First-principles data

freestanding nanosheet of polar Pmn2_1-phase HfO2 with (011) faces and 5 cation layers, indexed on a 3.4 × 5.1 × 3.8 Å cell, with 2 H2O taken up on each face per 43 Å² cell, faces named by its polarization as cut by r2SCAN+rVV10 (remark: this method missed its lab check; the film left that phase as it relaxed, and what it became depends on the search; rough, as the bare film leaves this phase) → energy change from the bare film (per H2O taken up, negative if favorable) -1.577 eV
free-standing (011) slab of polar orthorhombic (Pca21) ZrO2 with 8 cation layers, polar along c, each face carrying 3 NH in place of 3 O per 38 Å² by LDA on r2SCAN+rVV10 geometries (remark: not checked against measurements; includes the effect of the field from its faces' net charge; it may have no barrier to the lower form; rough, as the bare film leaves this phase; only metastable) → energy change from the bare film (per O replaced by NH, taking up NH3 and giving off H2O, negative if favorable) 1.220 eV
free-standing (001) slab of polar orthorhombic (Pca21) Hf0.5Zr0.5O2 with 12 cation layers, polar direction c, Hf/Zr/Hf/Zr plane sequence, per 26 Å² cell the positive face gains 1 F⁻ and the negative face has as many O replaced with F by r2SCAN on r2SCAN+rVV10 geometries (remark: not checked against measurements; rough, as the bare film leaves this phase) → energy change from the bare film (per pair of charges put on the faces, taking up HF and giving off H2O, negative if favorable) -2.148 eV